{"compound": "TaNb2ReS8", "space_group": "Imm2", "system": "neutral Re-on-S antisite (site 2 of 4), 24-atom cell", "method": "r2SCAN+rVV10", "average outward breathing displacement of the defect's nearest neighbours [Å]": -0.013, "largest displacement of a host atom [Å]": 0.178}
{"compound": "PdTi4S8", "space_group": "I-4m2", "system": "neutral sulfur vacancy (3-fold site), 26-atom supercell", "method": "r²SCAN", "average outward breathing displacement of the defect's nearest neighbours [Å]": 0.357, "largest displacement of a host atom [Å]": 0.399}
{"compound": "Cu6InSi", "space_group": "Pmm2", "system": "neutral Si-on-Cu antisite (site 4 of 4), 32-atom cell", "method": "r²SCAN", "average outward breathing displacement of the defect's nearest neighbours [Å]": 0.051, "largest displacement of a host atom [Å]": 0.349}
{"compound": "Fr4AuBr3", "space_group": "Cmmm", "system": "neutral Au vacancy, 32-atom cell", "method": "HSE06", "average outward breathing displacement of the defect's nearest neighbours [Å]": 0.026, "largest displacement of a host atom [Å]": 0.032}
{"compound": "Ga2In6Te3Se5", "space_group": "P3m1", "system": "neutral indium vacancy (site 4 of 6), 48-atom supercell", "method": "rVV10", "average outward breathing displacement of the defect's nearest neighbours [Å]": -0.771, "largest displacement of a host atom [Å]": 1.824}
{"compound": "MoW4Ge5Si5", "space_group": "Cm", "system": "neutral germanium vacancy (next to 2 Ge, 3 Si and 5 W), 30-atom supercell", "method": "r²SCAN", "average outward breathing displacement of the defect's nearest neighbours [Å]": -0.056, "largest displacement of a host atom [Å]": 0.205}
{"compound": "Ag5Au4Pd", "space_group": "P4/mmm", "system": "neutral silver vacancy (site 2 of 3), 40-atom supercell", "method": "r²SCAN", "average outward breathing displacement of the defect's nearest neighbours [Å]": -0.041, "largest displacement of a host atom [Å]": 0.079}
{"compound": "RbKBrI", "space_group": "P4/mmm", "system": "neutral Br vacancy, 32-atom cell", "method": "PBEsol", "average outward breathing displacement of the defect's nearest neighbours [Å]": 0.122, "largest displacement of a host atom [Å]": 0.257}
{"compound": "Ga4In4SSe7", "space_group": "Cm", "system": "neutral sulfur-on-indium antisite defect (site 3 of 4), 48-atom supercell", "method": "r2SCAN+D3(BJ)", "average outward breathing displacement of the defect's nearest neighbours [Å]": -0.043, "largest displacement of a host atom [Å]": 0.682}
{"compound": "ZrSSe", "space_group": "P63mc", "system": "neutral Se vacancy, 24-atom cell", "method": "r2SCAN+D3(BJ)", "average outward breathing displacement of the defect's nearest neighbours [Å]": 0.065, "largest displacement of a host atom [Å]": 0.067}
{"compound": "Sn2Sc5Sb", "space_group": "I4/mcm", "system": "neutral scandium vacancy (11-fold site), 32-atom supercell", "method": "r²SCAN", "average outward breathing displacement of the defect's nearest neighbours [Å]": -0.040, "largest displacement of a host atom [Å]": 0.261}
{"compound": "La6Sb2AsTe3", "space_group": "P-1", "system": "neutral tellurium vacancy (site 2 of 2), 36-atom supercell", "method": "r²SCAN", "average outward breathing displacement of the defect's nearest neighbours [Å]": -0.004, "largest displacement of a host atom [Å]": 0.038}